First-principles data

r2SCAN predicts that Al3GaB4CN7 [P1, No. 1] (closely spaced dopants) (remark: doubtful: the cells may differ in a second way, such as a distortion that only some of them made, so their differences needn't come from the stated change) has a pair interaction energy (negative = attractive) of -4.198 eV. PBEsol predicts that a Pb_Sn center in intermetallic Pt9ZnSn2 [P4/mmm, No. 123] (site fraction 1/8) has a ΔE_sub of 1.30 eV.